DFT results

At the r2SCAN+rVV10//rev-vdW-DF2 level, the reaction CH2CCH* → CHCCH* + H* on Ru(10-11) (remark: the same calculation in rev-vdW-DF2 missed its lab check) shows a barrier height from the adsorbed reactant to the transition state of 0.37 eV.